Calculated properties

We ran PBE on Ge2SSe3 in C2 (uniaxial strain ∥ [001]: +0.8%) and found that its energy relative to the unstrained cell is 0.116 meV/atom and its uniaxial stress, positive in tension is 0.164 GPa.

When Cu3Ni5Sn4 in P3m1 is calculated with PBEsol, the density of states within about 0.4 eV of the Fermi level is 0.396 states/eV per atom.

We ran PBEsol on TiHf2O6 in C222 (+1.2% shear strain between [100] and [010]) and found that its mean distance to the nearest neighbour is 1.864 Å, its shortest distance from O to its first shell of neighbours is 1.805 Å and its longest distance from O to its first shell of neighbours is 1.943 Å.

We ran PBE on AgMn3N in P-4m2 (under biaxial strain of -1.5% in the (001) plane) and found that its strain normal to the (001) plane is 1.032 %.